barium metasilicate in P21, monoclinic by PBE0 → calculated Eg 6.82 eV
KAlSiS4 in P4/nbm, tetragonal by r²SCAN → calculated Eg 4.02 eV